Computed values

rutile germanium oxide / HSE06@PBE / calculated band-gap energy: 2.96 eV; vs measured: band gap 4.68 eV (rutile)
Mo4S3Se4Te (Pm), -0.5% uniaxial strain along [010] / GFN1-xTB (tight binding) (remark: doubtful: it relaxed to a cell whose proportions differ from the given one's by over 8%) / atomic volume: 19.1 Å3/atom